DFT results

formula & space group & functional & spin splitting between the valence band edges [eV] & width of the fully spin-polarized energy window above the CBM [eV] \\
\hline
K4TlPu3O12 & I4/m & r2SCAN+U & 0.11 & 0.33 \\